First-principles data

BaSrBi₅Sb [P4/mmm, no. 123] / DFT (PBEsol) (remark: doubtful: the cell and its end members may not have kept one structure) / energy of mixing from BaSrBi6 and BaSrSb6 in the P4/mmm structure: -3.255 meV/atom
BaSrBiSb₅ [P4/mmm, no. 123] / r2SCAN meta-GGA (remark: doubtful: it includes the strain energy of another functional's geometry) / energy of mixing from BaSrBi6 and BaSrSb6 in the P4/mmm structure: -2.986 meV/atom